DFT results

We ran EV93 on SrCaMgPAs (space group Cmc21) and found that its computed band gap is 1.44 eV.
We ran DFT (LDA) on Ta2IrCo3 (space group R-3m) and found that its near-Fermi-level density of states (DOS, window half-width ≈ 0.2 eV) is 1.374 states/eV per atom, its spin polarization near the Fermi level is -37.36 % and its max. atomic spin moment m_s is 0.563 μB.
We ran DFT-PBEsol on Sn2Ge3SiN8 (space group R3m, rhombohedral) (-1.5% uniaxial strain along [0001]) and found that its lowest zone-center optical phonon frequency (negative if imaginary) is 115.2 cm^-1, its mean κ_lat (T = 300 K) is 16.69 W m-1 K-1, its lattice thermal conductivity κ_⊥ (normal to c) at 300 K is 15.61 W m-1 K-1, its lattice thermal conductivity κ_L along c at 300 K is 18.85 W m-1 K-1 and its lattice thermal conductivity (κ_xx + κ_yy + κ_zz)/3 at 300 K with one isotope per element is 17.25 W m-1 K-1.
When In3Al4P4As3 (space group R3m) is calculated with r2SCAN+SOC (remark: doubtful: it includes the strain energy of another functional's geometry), the formation enthalpy is -0.52 eV atom⁻¹.
When Sn6SiO8 (space group F-43m, cubic) (at 10 GPa) is calculated with MACE-MPA-0 (machine-learned potential) (remark: without LO-TO splitting), the ω_max(Γ) is 866 cm^-1.
When YAgSSe (space group Cmm2, orthorhombic) (+1.5% uniaxial strain along [010]) is calculated with DFT-HSE06, the computed band gap is 1.84 eV.
When W3Te (space group Pm-3n, cubic) (on the lattice of Nb3Te) is calculated with DFT (LDA), the near-Fermi-level density of states (DOS, window half-width ≈ 0.2 eV) is 0.686 states/eV per atom.
When MgZn2STeSe (space group C2, monoclinic) is calculated with PET-MAD-S 1.6 (machine-learned potential), the G_Hill is 24.89 GPa, the Young's modulus (Voigt–Reuss–Hill average) is 64.73 GPa, the highest Γ-point phonon frequency of the simulation cell is 335.9 cm^-1, the mixing enthalpy with respect to Imm2 MgZn2SSe2 and Imm2 MgZn2STe2 is 8.053 meV/atom, the polycrystalline Poisson's ratio ν (Hill average) is 0.301 and the v_L (polycrystal) is 4.442 km s⁻¹.
When PtPd2 (space group Cmcm) (-4.5% uniaxial strain along [001]) is calculated with DFT-HSE06, the lowest zone-center optical phonon frequency (negative if imaginary) is 93.31 cm^-1.
When Mg3ZnSi2O8 (space group R-3m, rhombohedral) is calculated with HLE17, the hole conductivity effective mass (directional harmonic mean) is 1.647 mₑ.
When Fe3Al2Si (space group P-3m1, trigonal) is calculated with PBEsol+DMFT, the maximum dynamically screened moment of a d shell in the paramagnetic state is 0.330 μB, the largest instantaneous d-electron local moment is 1.636 μB and the quasiparticle mass enhancement factor m*/m_b is 1.456.
We ran mBEEF on Sr2LaNbO6 (space group R-3, rhombohedral) and found that its atomic volume is 15.3 Å^3/atom.
We ran SevenNet-0 (machine-learned potential) on Ta2CrRu (space group P4/mmm) and found that its atomic volume is 15.5 Å^3/atom.
We ran DFT-HSE06 on La2O3 (space group Pnma, orthorhombic) and found that its computed direct gap E_g,dir is 4.102 eV. In the lab, La2O3 (C-form, Ia-3) shows an optical gap of 5.6 eV (film, onset of strong absorption, UV absorption edge).
We ran PBEsol+U on CdHg2ZnS4 (space group Amm2, orthorhombic) (remark: doubtful: the gap is so narrow that the bands may be inverted) and found that its hole conductivity effective mass (directional harmonic mean) is 0.121 mₑ.
When Hf2Ir (space group I4/mcm, tetragonal) is calculated with DFT-HSE06, the formation enthalpy is -0.79 eV atom⁻¹.
We ran DFT (LDA) on CaCd2ZnS4 (space group R3m) and found that its hole conductivity effective mass (directional harmonic mean) is 0.549 mₑ.
When KTaF6 (space group Fm-3m, cubic) (on the lattice of RbTaF6) is calculated with B3PW91, the computed band gap is 8.82 eV.
When Li6SbO5I (space group F-43m, cubic) is calculated with DFT-r2SCAN, the atomic volume is 12.9 Å^3/atom.
We ran DFT-PBEsol on In2Ga2Sb3As (space group P4mm) and found that its near-Fermi-level density of states (DOS, window half-width ≈ 0.4 eV) is 0.381 states/eV per atom and its highest Γ-point phonon frequency of the simulation cell is 176.2 cm^-1.
We ran DFT-r2SCAN on SrMgTi2O6 (space group Fm-3m, cubic) (remark: doubtful) and found that its hole conductivity effective mass (directional harmonic mean) is 1.270 mₑ.
We ran mBEEF on HfAgGa (space group P-6m2) (on the lattice of HfAgSi) and found that its near-Fermi-level density of states (DOS, window half-width ≈ 0.2 eV) is 0.451 states/eV per atom and its Fermi velocity averaged over the Fermi surface is 5.450 10⁵ m/s.
We ran vdW-DF-cx on BaMg2S3 (space group Immm) and found that its computed direct gap E_g,dir is 2.326 eV.
When KCu3SSe (space group P3m1, trigonal) is calculated with PET-OMAD-S (machine-learned potential), the c44 is 13.42 GPa, the polycrystalline Poisson's ratio ν (Hill average) is 0.247, the v_L (polycrystal) is 2.824 km s⁻¹, the shear sound speed (polycrystalline) is 1.637 km s⁻¹ and the θ_D from elastic constants is 188.2 K.
When MgCd2Se3 (space group P6_3mc, hexagonal) is calculated with DFT-PBEsol (remark: without LO-TO splitting), the ω_max(Γ) is 304 cm^-1.
We ran mBJ on Mg2Cd2SeS3 (space group Imm2, orthorhombic) (remark: doubtful) and found that its CBM effective mass is 0.35 mₑ.
We ran PBEsol+DMFT on TaMo2WN2 (space group P4mm) and found that its computed band gap is 0.00 eV.
When GeTe (space group Pnma, orthorhombic) is calculated with DFT (LDA), the ΔE relative to R3m is 14.04 meV/atom.
We ran DFT (LDA) on Al2S2Te (space group I4_1md, tetragonal) and found that its CBM effective mass is 0.34 mₑ.
When CsKPb2O3 (space group C2, monoclinic) is calculated with DFT-HSE06, the bulk modulus B is 18 GPa.
We ran G0W0+BSE on BeZn2CdS4 (space group P-42m, tetragonal) (on the lattice of BeZn2CdSe4) and found that its refractive index n at 589 nm with electron-hole interaction is 2.551.
We ran HISS on BaSe2S (space group P-42_1m, tetragonal) (-1% uniaxial strain along [100]) and found that its lowest zone-center optical phonon frequency (negative if imaginary) is 64.38 cm^-1.